First-principles data

With DFT (r2SCAN), we obtain for Pd at the coincidence interface of Ru(0001) with β-Si3N4(0001) (substituting on the most open Ru site, one solute atom per 1.58 nm², matched at 25:3 surface cells, rotated by 30°, Si3N4 strained by 2.6% and 2.6%) (remark: not checked against measurements; an idealized interface, with no sites tried inside the Si3N4) a dopant or impurity segregation energy, bulk Ru substitutional site as zero (negative if trapped) of -0.87 eV. With DFT (r2SCAN), we obtain for Ag at the Ru(0001)/N-terminated WC-type TaN(0001) coincidence interface (interfacial solute density of one atom per 1.01 nm², 16:13 surface cells in coincidence at 13.9°, TaN side strained by 2.2% and 2.2%) (remark: not checked against measurements; an idealized interface, with no sites tried inside the TaN) a ΔE_seg for the most stable segregation site, bulk Ru substitutional reference (negative = attractive) of -1.01 eV. Calculations on the Cr-doped (11-22)[1-100] symmetric tilt GB in hcp Ru (1 solute atom per 0.95 nm²) with DFT (r2SCAN) (remark: this method missed its lab check) yield a ΔE_seg for the most stable segregation site, bulk Ru substitutional reference (negative = attractive) of -0.07 eV. With DFT (r2SCAN), we obtain for Ag at the Ru/Ti coincidence interface (Ru(0001) ∥ Ti(0001)) (replacing one Ru atom 1.0 Å from the interface, one solute per 1.01 nm², 16:13 commensurate surface cells, twist angle 13.9°, in-plane strains of 2.2% and 2.2% in Ti) (remark: not checked against measurements; an idealized interface, with no sites tried inside the Ti; a lower structure may exist) a dopant or impurity segregation energy, bulk Ru substitutional site as zero (negative if trapped) of -0.68 eV.